[optB86b-vdW] ZrAl (space group P-6m2, #187), (11-20) face, 10.8 Å thin film: density of states within about 0.2 eV of the Fermi level = 0.795 states/eV per atom
[PBE] FeRu (space group Pm-3m, #221), (1 1 0) face, 6.3 Å thin film: density of states within about 0.2 eV of the Fermi level = 1.405 states/eV per atom, spin polarisation near the Fermi level = 8.59 %, largest spin moment on one atom = 2.848 μB
[PBEsol] NiRuGe₂ (space group P2₁, #4), (0 0 1) face, 14.2 Å thin film: density of states within about 0.2 eV of the Fermi level = 0.536 states/eV per atom
[PBEsol] Ni₂KSe₂ (space group I4/mmm, #139): density of states within about 0.2 eV of the Fermi level = 1.085 states/eV per atom
[r2SCAN] CuAg (space group R-3m, #166), (11-20) face, 6.9 Å thin film: density of states within about 0.2 eV of the Fermi level = 0.318 states/eV per atom
[PBEsol] Mo₂WGe₄Si₂ (space group C2/m, #12), (0 0 1) face, 6.2 Å thin film: density of states within about 0.2 eV of the Fermi level = 0.677 states/eV per atom
[PW91] ZnCuS₂ (space group Pmc2₁, #26): density of states within about 0.2 eV of the Fermi level = 0.668 states/eV per atom
[LDA] BiSn, (001)-cut slab, ≈10-Å-thick layer: density of states within about 0.2 eV of the Fermi level = 0.540 states/eV per atom
[r2SCAN] PtIrSi₂ (space group P2₁/m, #11): density of states within about 0.2 eV of the Fermi level = 0.125 states/eV per atom
[LDA] MoP (space group P-6m2, #187): density of states within about 0.2 eV of the Fermi level = 0.416 states/eV per atom, mean Fermi velocity = 5.920 10⁵ m/s
[PW91] Ga₂NbSc (space group P4/mmm, #123), (1 1 0) face, 6.1 Å thin film: density of states within about 0.2 eV of the Fermi level = 0.881 states/eV per atom
[PBE] IrO2 (space group P42/mnm), (110) surface, 9.6 Å film: density of states within about 0.2 eV of the Fermi level = 0.701 states/eV per atom
[AM05] delta-TiH₂ (space group Fm-3m, #225), (1 1 0) face, 10.8 Å thin film: density of states within about 0.2 eV of the Fermi level = 0.533 states/eV per atom
[PBE] LiAg, (110) film, about 11 Å thick: density of states within about 0.2 eV of the Fermi level = 0.310 states/eV per atom
[PBEsol] TaTi (space group Cmmm, #65), (0 1 0) face, 4.6 Å thin film: density of states within about 0.2 eV of the Fermi level = 1.907 states/eV per atom
[vdW-DF-cx] TiAl₂ (space group Fm-3m, #225), (1 1 1) face, 14.2 Å thin film (remark: doubtful: the cells may differ in a second way, such as a distortion that only some of them made, so their differences needn't come from the stated change): density of states within about 0.2 eV of the Fermi level = 1.119 states/eV per atom
[PBE] hcp La (space group P6₃/mmc, #194), (0001) face, 18.2 Å thin film: density of states within about 0.2 eV of the Fermi level = 2.111 states/eV per atom
[LDA] CuAu-type BiLi, (1 1 0) face, 11.8 Å thin film: density of states within about 0.2 eV of the Fermi level = 0.381 states/eV per atom
[PBEsol] fluorite-type PtAl2 (space group Fm-3m): density of states within about 0.2 eV of the Fermi level = 0.390 states/eV per atom, mean Fermi velocity = 9.971 10⁵ m/s
[WC] NbWMo2 (space group Cmm2), (010) surface, 9.1 Å film: density of states within about 0.2 eV of the Fermi level = 0.807 states/eV per atom
[PBEsol] PtZrSi₂ (space group Pmn2₁, #31), (1 0 0) face, 6.1 Å thin film: density of states within about 0.2 eV of the Fermi level = 0.505 states/eV per atom
[PBEsol] ordered Hf₀.₄Zr₀.₂Ti₀.₄N (space group Imm2, #44): density of states within about 0.2 eV of the Fermi level = 0.356 states/eV per atom
[PBEsol] Heusler MnNi2Sb (space group Fm-3m), (110) surface, 8.4 Å film: density of states within about 0.2 eV of the Fermi level = 0.636 states/eV per atom, spin polarisation near the Fermi level = -7.42 %, largest spin moment on one atom = 3.739 μB
[PBE] TiYSi (space group P4/nmm, #129), (1 0 0) face, 4.0 Å thin film: density of states within about 0.2 eV of the Fermi level = 0.818 states/eV per atom, spin polarisation near the Fermi level = 12.26 %, largest spin moment on one atom = 0.696 μB
[PBEsol] AlPd, (110)-cut slab, ≈9-Å-thick layer: density of states within about 0.2 eV of the Fermi level = 0.395 states/eV per atom
[LDA] Ta (space group Im-3m), (110) surface, 13.9 Å film: density of states within about 0.2 eV of the Fermi level = 1.284 states/eV per atom
[PBE] ordered NiS₀.₅Se₀.₅ (space group P-6m2, #187): density of states within about 0.2 eV of the Fermi level = 0.667 states/eV per atom, mean Fermi velocity = 3.685 10⁵ m/s, shear modulus (Hill average) = 12.54 GPa, Young's modulus (Hill average) = 36.40 GPa, elastic constant C11 = 163.2 GPa, elastic constant C12 = 123.9 GPa
[LDA] MnCoP (space group Pnma), (010) surface, 5.1 Å film (remark: doubtful): density of states within about 0.2 eV of the Fermi level = 0.658 states/eV per atom, spin polarisation near the Fermi level = -11.67 %
[r2SCAN+rVV10] WCoP (space group Pnma, #62), (0 0 1) face, 6.7 Å thin film: density of states within about 0.2 eV of the Fermi level = 0.611 states/eV per atom
[PBE] WC-type NbN (space group P-6m2), (11-20) surface, 8.9 Å film: density of states within about 0.2 eV of the Fermi level = 0.570 states/eV per atom
[vdW-DF-C09] NiFe (space group C2/m), (001) surface, 17.0 Å film: density of states within about 0.2 eV of the Fermi level = 0.882 states/eV per atom, spin polarisation near the Fermi level = -58.21 %, largest spin moment on one atom = 2.954 μB
[PBEsol] PtIr₃ (space group P6₃/mmc, #194), (0001) face, 9.0 Å thin film (remark: doubtful): density of states within about 0.2 eV of the Fermi level = 1.642 states/eV per atom